DFT results

formula & case & functional & remark & harmonic wavenumber (intensity-weighted mean) [cm-1] \\
\hline
(101)-oriented alpha-cristobalite SiO2 with 4.9 Q3 Si-OH surface sites per nm² & band of the Si-O stretch of OH bonded to Si (mixed with the bend of OH bonded to Si; motion of the slab's own bonds; the higher in wavenumber of 2 such; 2 modes per cell) at the reacting site after the step O-H* + SiMe3(OMe) → O-SiMe2(OMe)* + CH4, 1.6 nm² cell & PBEsol & such values missed their lab check in r2SCAN+rVV10; the product may have lower forms & 969 \\